First-principles data

decomposition of *CCHCHC to *CHCHC and *C on O-modified Ru(0001) (O adatom coverage 9.8 nm⁻²), slab cell with a surface area of 1.02 nm²
functional: RPBE//rev-vdW-DF2
remark: the barrier may be too high, as the path starts above the reactants' lowest state
transition-state energy relative to the adsorbed reactant: 2.59 eV
E_a,rev (from separately adsorbed products): 0.99 eV
change in transition-state energy from the clean surface, with both energies relative to the gas: 2.78 eV

loss of one H atom from adsorbed CH₃CH₂CH₂C to the Rh(100) surface, leaving CH₃CH₂CHC* and H*
functional: RPBE//rev-vdW-DF2
transition-state energy relative to the adsorbed reactant: 0.63 eV

CH₃CH₂I* → CH₂CH₂I* + H* on Ir(111) precovered with 2.9 PF₃/nm², slab cell with a surface area of 1.03 nm²
functional: r²SCAN+rVV10//rev-vdW-DF2
remark: the same calculation in rev-vdW-DF2 missed its lab check on clean surfaces' barriers
transition-state energy relative to the adsorbed reactant: 0.95 eV
E_a,rev (from separately adsorbed products): 1.03 eV
change in transition-state energy from the clean surface, with both energies relative to the gas: 0.73 eV

Co(CH₂CHCH₂)(CO)₃(a) → Co(CH₂CHCH)(CO)₃(a) + H(a) on Si-terminated CoSi₂(111) predosed to a coverage of 6.1 Co atoms/nm², slab cell with a surface area of 1.49 nm²
functional: r²SCAN+rVV10//rev-vdW-DF2
remark: the same calculation in rev-vdW-DF2 missed its lab check on clean surfaces' barriers; a bond is so stretched that an adsorbate may be little more than its pieces; may include the slab's own magnetism; further bonds break past the saddle
transition-state energy relative to the adsorbed reactant: 1.52 eV

elementary step HCHO* → CH₂* + O* on F-covered Mo(110) with 10.7 preadsorbed F atoms per nm², slab cell with a surface area of 1.12 nm²
functional: r²SCAN+rVV10//rev-vdW-DF2
remark: the same calculation in rev-vdW-DF2 missed its lab check on clean surfaces' barriers; the layer rearranges into a higher form than its reference, and a lower one may exist; the layer has a lower arrangement that the search missed
transition-state energy relative to the adsorbed reactant: 0.54 eV
E_a,rev (from separately adsorbed products): 2.24 eV

dissociation of adsorbed C₂H₅ into adsorbed C₂H₄ and H on Mo/Si-terminated tetragonal MoSi₂(110)
functional: r²SCAN+rVV10//rev-vdW-DF2
remark: the same calculation in rev-vdW-DF2 missed its lab check
transition-state energy relative to the adsorbed reactant: 0.62 eV

CH₂CC* → CH₂* + C2* on Al-terminated NiAl(100)
functional: r²SCAN+rVV10//rev-vdW-DF2
remark: the same calculation in rev-vdW-DF2 missed its lab check
transition-state energy relative to the adsorbed reactant: 1.80 eV